* Ru2GaP (P21), -1% uniaxial strain along [001]: DFT-PBEsol atomic volume 13.4 Å^3/atom